Simulation summary

HSE06+D3(BJ)//r2SCAN+rVV10 predicts that a 6-atom Cu cluster on α-cristobalite SiO2(101) with 4.9 NH2 per nm² (lowest form found, unreacted with the surface) (remark: the same calculation in r2SCAN+rVV10 missed its lab check; may include a change of the surface itself; the surface is metastable, as it has a lower form) has a binding energy per atom against isolated adatoms (positive if bound) of 1.33 eV, a binding energy per atom against free atoms (positive if bound) of 2.05 eV and an energy to split into adsorbed clusters of 4 and 2 atoms of 1.23 eV.

r2SCAN predicts that an In atom (bonded to 5 O and 1 H; to 6 O without the defect; 2.24 Å from the defect) at an O vacancy holding one H (charge +1; as H on metal; the missing O was bonded to 2 In, 1 Ga and 1 Zn; nearest metals Ga at 1.8 Å, In at 2.2 Å, In at 2.6 Å, Zn at 3.6 Å and Zn at 3.7 Å) in amorphous InGaZnO4 of low density (5.53 g/cm³) (remark: not checked against measurements; a learned potential made the glass; includes a lasting rearrangement of the glass; without the cell's charged background, about 0.2 eV higher per unit of positive charge; with the core hole its sign may differ) has an initial-state In 1s binding-energy shift (relative to its element's mean in the defect-free film) of 0.58 eV and an initial-state In 1s binding-energy shift (relative to the same atom without the defect) of 0.39 eV.